Simulation summary

## isolated Bi(ads) at step B (triangular microfacet) of Pd(111)
GGA-PBEsol results
remark: the same calculation in r2SCAN+rVV10 missed its lab check on barriers; the program warned about an electronic state
upper-terrace diffusion barrier (hopping): 0.114 eV
hop barrier for an adatom attached at the step's foot, moving along the step: 0.571 eV
barrier for adatom descent by rolling over the step edge, from the upper-edge site: 0.868 eV
Ehrlich-Schwoebel (ES) barrier, hopping mechanism, as descent saddle minus terrace saddle: 0.805 eV
push-out barrier for step descent, from the upper edge: 0.194 eV
ESB for descent by exchange (descent transition state relative to terrace transition state): 0.131 eV